{"formula": "Ga2Fe3(10-11) surface", "sg": "R-3m", "case": "6.7 Å film", "xc": "r2SCAN", "remark": "doubtful: it includes the strain energy of another functional's geometry", "surface energy σ [J m⁻²]": 1.55}
{"formula": "MgNi4Ga3", "sg": "R-3m", "case": "(10-10) surface, 3.6 Å film", "xc": "HSE06", "remark": "doubtful: it includes the strain energy of another functional's geometry", "surface energy σ [J m⁻²]": 1.58}
{"formula": "PdAuAl4", "sg": "P4/mmm", "case": "(101) surface, 13.7 Å film", "xc": "MACE-MPA-0 (machine-learned potential)", "surface energy σ [J m⁻²]": 0.94}
{"formula": "Al5Co4Ta(101) surface", "sg": "P4/mmm", "case": "8.3 Å film", "xc": "MACE-MPA-0 (machine-learned potential)", "surface energy σ [J m⁻²]": 2.58}
{"formula": "Sc2SiSe(10-10) surface", "sg": "R-3m", "case": "10.9 Å film", "xc": "r2SCAN", "surface energy σ [J m⁻²]": 1.69}
{"formula": "AgCuAl4", "sg": "P3m1", "case": "(11-20) surface, 5.7 Å film", "xc": "HISS", "remark": "doubtful: it includes the strain energy of another functional's geometry", "surface energy σ [J m⁻²]": 0.98}
{"formula": "PdIr2Y4(10-11) surface", "sg": "R-3m", "case": "12.3 Å film", "xc": "HSE06", "remark": "doubtful: it includes the strain energy of another functional's geometry", "surface energy σ [J m⁻²]": 1.39}
{"formula": "RuFrF6(11-20) surface", "sg": "R-3m", "case": "8.1 Å film", "xc": "r2SCAN+D3(BJ)", "surface energy σ [J m⁻²]": 0.14}
{"formula": "PtGe2(111) surface", "sg": "Fm-3m", "case": "10.4 Å film", "xc": "MACE-MPA-0 (machine-learned potential)", "surface energy σ [J m⁻²]": 0.71}
{"formula": "BiCaO2I(110) surface", "sg": "Cmcm", "case": "15.7 Å film", "xc": "r2SCAN+rVV10", "surface energy σ [J m⁻²]": 0.81}
{"formula": "Nb2IrPdSi2", "sg": "Pmc21", "case": "(010) surface, 14.6 Å film", "xc": "HSE06", "remark": "doubtful: it includes the strain energy of another functional's geometry", "surface energy σ [J m⁻²]": 3.00}
{"formula": "AlZn4(10-11) surface", "sg": "R-3m", "case": "9.6 Å film", "xc": "r2SCAN", "surface energy σ [J m⁻²]": 0.85}
{"formula": "WTaGe2Si2(110) surface", "sg": "P4/mmm", "case": "11.6 Å film", "xc": "PBEsol", "surface energy σ [J m⁻²]": 2.18}
{"formula": "Cu5Ag2(001) surface", "sg": "I4/mmm", "case": "11.9 Å film", "xc": "vdW-DF2", "remark": "doubtful: it includes the strain energy of another functional's geometry", "surface energy σ [J m⁻²]": 0.53}
{"formula": "C54 TiSi2", "sg": "Fddd", "case": "(110) surface, 4.1 Å film", "xc": "HSE06", "remark": "doubtful: it includes the strain energy of another functional's geometry", "surface energy σ [J m⁻²]": 2.08}
{"formula": "SnCuZr(11-20) surface", "sg": "P-6m2", "case": "8.8 Å film", "xc": "HSE06", "remark": "doubtful: it includes the strain energy of another functional's geometry", "surface energy σ [J m⁻²]": 1.53}